Computed values

## Ba1 Rh2 Sb1 (R-3m), Si incorporated on the Sb sublattice (Si_Sb), site fraction 1/8
rev-vdW-DF2 results
D(E) averaged from about 0.4 eV below to about 0.4 eV above E_F: 0.638 states/eV per atom

## Al3 As2 Bi1 Ga1 P1 (Cm)
PBEsol results
S-wave velocity of the polycrystalline material: 2.750 km/s
Debye temperature (elastic): 315.3 K

## Mg1 O3 Si1 (Imm2), S incorporated on the O sublattice (S_O) (site 1 of 4), site fraction 1/18
PBEsol results
energy of substitution: 5.4 eV

## Mg1 Rh3 Ti2 (P4/mmm), neutral Rh-on-Ti antisite defect (Rh_Ti), supercell of 24 atoms
HSE06 results
D(E) averaged from about 0.4 eV below to about 0.4 eV above E_F: 0.420 states/eV per atom

## Si8 Ti7 V1 (Pmmm)
PET-OMat-S (machine-learned potential) results
Voigt–Reuss–Hill shear modulus: 44.52 GPa
isotropic Young's modulus in the Voigt–Reuss–Hill (VRH) scheme: 120.3 GPa
ν_H: 0.351

## Au3 In3 Sn1 (R-3)
PBEsol results
D(E) averaged from about 0.4 eV below to about 0.4 eV above E_F: 0.394 states/eV per atom
second-order elastic constant C11: 67.00 GPa
second-order elastic constant C12: 75.04 GPa
second-order elastic constant C13: 46.92 GPa
second-order elastic constant C33: 57.77 GPa
second-order elastic constant C44: 8.67 GPa

## Cl1 Hg1 Tl1 (P4/nmm)
HSE06 results
remark: doubtful: it includes the strain energy of another functional's geometry
E_f: -0.7 eV per atom

## Cs1 H1 S1(101) (I4/m), 12.0 Å thin film
HSE06 results
surface energy σ: 0.2 J/m2

## Rh4 Sb3 Sr2 Y1 (P-4m2), neutral interstitial Sr (Sr_i), supercell of 30 atoms
PBEsol results
remark: doubtful: the average over energy may be far from the value at the Fermi level itself, and can even change the other way
D(E) averaged from about 0.4 eV below to about 0.4 eV above E_F: 0.579 states/eV per atom

## Pd12 Ta1 Y3 (P4/mmm), neutral vacant Pd site (Va_Pd) (site 1 of 5), supercell of 32 atoms
r2SCAN results
mean outward relaxation of the nearest neighbours around the defect: -0.010 angstrom
largest host-atom relaxation distance: 0.027 angstrom

## Nb1 Ta1 W2(110) (Fm-3m), 4.5 Å thin film
PBEsol results
D(E) averaged from about 0.2 eV below to about 0.2 eV above E_F: 1.315 states/eV per atom

## Ca1 O4 W1 (P2/c), neutral vacant O site (Va_O) (4-fold site), supercell of 24 atoms
DD-r²SCANH results
remark: doubtful
computed widest DOS gap near the Fermi level E_F: 3.099 eV

## Sr2IrCuO6 (I4/m)
LDA results
remark: not the ground state
D(E) averaged from about 0.2 eV below to about 0.2 eV above E_F: 0.945 states/eV per atom
spin polarization around the Fermi energy: 8.21 %
highest spin moment of any atom: 0.550 Bohr magnetons

## Cu2 Mg1 Se4 Sn1 (P-42m)
PBEsol results
K_0: 61 GPa

## Al3Ga5C6 (Pm)
r2SCAN results
orientationally averaged effective hole mass (harmonic average): 0.452 m_e
median photon energy of the optical transitions: 5.542 eV
energy of mixing ΔE_mix (reference states: Al4C3 and Ga4C3, both in space group R-3m): 10.39 meV atom⁻¹

## ZrIrP (Pnma), Te substituting for P, 1 in 8
r²SCAN+D3(BJ)-ATM+SOC results
D(E) averaged from about 0.4 eV below to about 0.4 eV above E_F: 0.313 states/eV per atom

## Li1 Lu1 S2 (R-3m), N incorporated on the S sublattice (N_S), site fraction 1/14
SevenNet-l3i5 (machine-learned potential) results
energy of substitution: 2.3 eV

## Ge1 O4 Ti1(110) (C2/m), 3.5 Å thin film
rigid-ion Morse (force field) results
surface energy σ: 1.5 J/m2

## Mn3Al10 (P63/mmc), Co substituting for Mn, 1 in 6
PBEsol+DMFT results
largest local d moment surviving at long times in the paramagnet: 1.006 Bohr magnetons
largest instantaneous d-shell magnetic moment: 2.149 Bohr magnetons

## 4H(a)-TaSe2, Pd incorporated on the Ta sublattice (Pd_Ta) (site 1 of 3), site fraction 1/16
MACE-MPA-0 (machine-learned potential) results
remark: doubtful: it includes the strain energy of another functional's geometry
energy of substitution: 2.4 eV

## Au1 Mg1 Pt1 Sc1 (F-43m), Cd incorporated on the Au sublattice (Cd_Au), site fraction 1/16
PBEsol results
energy of substitution: 0.9 eV

## Mg1 Ni6 Ti5 (C2/m), neutral Mg-on-Ti antisite defect (Mg_Ti) (site 3 of 3), supercell of 24 atoms
r²SCAN+rVV10 results
D(E) averaged from about 0.4 eV below to about 0.4 eV above E_F: 0.792 states/eV per atom

## Mo3MnGa2C2 (P3m1)
PET-OMat-S (machine-learned potential) results
Voigt–Reuss–Hill shear modulus: 88.90 GPa
isotropic Young's modulus in the Voigt–Reuss–Hill (VRH) scheme: 225.6 GPa
second-order elastic constant C11: 262.2 GPa
second-order elastic constant C12: 93.18 GPa
second-order elastic constant C13: 125.8 GPa
second-order elastic constant C33: 251.8 GPa

## In2AlN3 (I-4m2), (100) surface, 6.7 Å film
HSE06 results
computed VBM–CBM gap: 1.6 eV

## Ba3 Ca1 O4 (Pm-3m)
LDA results
Voigt–Reuss–Hill shear modulus: 44.60 GPa
isotropic Young's modulus in the Voigt–Reuss–Hill (VRH) scheme: 115.1 GPa
ν_H: 0.290
polycrystalline P-wave velocity: 5.131 km/s
S-wave velocity of the polycrystalline material: 2.789 km/s
Debye temperature (elastic): 349.1 K

## Mg3 N2(11-20) (R-3c), 5.4 Å thin film
r²SCAN+D3(BJ) results
surface energy σ: 1.9 J/m2

## Br3 Fr1 Sn1 (Pm-3m)
PET-MAD-S 1.6+D3(BJ) (machine-learned potential) results
K_0: 24 GPa

## ZnSiO3 (Amm2)
mBJ results
computed VBM–CBM gap: 5.1 eV

## LaCu2P2 (I4/mmm), (100) surface, 5.8 Å film
r²SCAN+SOC results
workfunction: 4.0 eV

## Ba1 Bi1 O6 Rh1(11-20) (P312), 5.4 Å thin film
BEEF-vdW results
ionisation energy: 6.3 eV

## AlB2-type TaB2 (P6/mmm), (11-20) surface, 4.6 Å film
r2SCAN results
computed VBM–CBM gap: 0.0 eV
experimental value: bulk TaB2 (P6/mmm): band gap = 0 eV (metallic, no gap)

## B1 La1 Pt3 (P4mm)
r2SCAN results
E_f: -1.0 eV per atom